Simulation summary

Q: What does r2SCAN give for Dy5Si3C (P63/mcm)?
A: The abs. cross section per particle volume (small sphere in water, 400–700 nm) is 16 μm²/μm³ and the abs. cross section per particle volume (small sphere in water, 700–1350 nm) is 6.6 μm²/μm³.

Task: estimate the r2SCAN result for Nb2VSi2 (P4/mbm).
Answer: abs. cross section per particle volume (small sphere in water, 400–700 nm) 13 μm²/μm³ and abs. cross section per particle volume (small sphere in water, 700–1350 nm) 4.4 μm²/μm³

Q: What does r2SCAN give for the yttrium iridium germanide Y2Ir2Ge (C2/c)?
A: The abs. cross section per particle volume (small sphere in water, 400–700 nm) is 15 μm²/μm³ and the abs. cross section per particle volume (small sphere in water, 700–1350 nm) is 6.0 μm²/μm³.

Q: What does r2SCAN give for the Ta-Pt-Cu compound TaPt2Cu2 (C2/m)?
A: The abs. cross section per particle volume (small sphere in water, 400–700 nm) is 9.9 μm²/μm³ and the abs. cross section per particle volume (small sphere in water, 700–1350 nm) is 3.4 μm²/μm³.

Q: What does r2SCAN give for GdRuC2 (Cmcm)?
A: The abs. cross section per particle volume (small sphere in water, 400–700 nm) is 12 μm²/μm³ and the abs. cross section per particle volume (small sphere in water, 700–1350 nm) is 5.3 μm²/μm³.

Task: estimate the r2SCAN result for the Ti-Ta-W-Mo compound TiTa2W2Mo4 (C2/m).
Answer: abs. cross section per particle volume (small sphere in water, 400–700 nm) 11 μm²/μm³ and abs. cross section per particle volume (small sphere in water, 700–1350 nm) 4.0 μm²/μm³

Task: estimate the r2SCAN result for V5Mo4Au (P4/mmm).
Answer: abs. cross section per particle volume (small sphere in water, 400–700 nm) 11 μm²/μm³ and abs. cross section per particle volume (small sphere in water, 700–1350 nm) 3.2 μm²/μm³

Q: What does r2SCAN+rVV10 give for the strontium lanthanum phosphide SrLa4P5 (Immm)?
A: The abs. cross section per particle volume (small sphere in water, 400–700 nm) is 13 μm²/μm³ and the abs. cross section per particle volume (small sphere in water, 700–1350 nm) is 8.8 μm²/μm³.